r2SCAN predicts that Co8P8Te5Se3 (P1) has a shear sound speed (polycrystalline) of 3.841 km/s and a Debye temperature ΘD from the average sound velocity of 498.8 K.
PET-OMAD-S (machine-learned potential) gives Ba2Y2LiCuSe6 (Pm, #6) a shear sound speed (polycrystalline) of 2.224 km/s and a Debye temperature ΘD from the average sound velocity of 246.8 K.